Simulation summary

Formula & Space group & System & Theory & Result \\
\hline
NbTiMoN3 & Amm2 & +1.6% biaxial strain in the (001) plane & DFT (r2SCAN) & maximum first-shell Nb–neighbour separation r$_{max}$ 2.223 Å; ε$_{zz}$ (z normal to the (001) plane) -0.741 % \\
As1 Nb4 P3 & Pmm2 & +2% biaxial strain in the (001) plane & DFT (r2SCAN) & maximum first-shell Nb–neighbour separation r$_{max}$ 2.628 Å; ε$_{zz}$ (z normal to the (001) plane) -1.692 % \\
Mo2 Nb1 W1 & Cmm2 & -3% uniaxial strain along [100] & DFT-PBE & maximum first-shell Nb–neighbour separation r$_{max}$ 3.277 Å; ⟨ε$_{⊥}$⟩ 0.788 % \\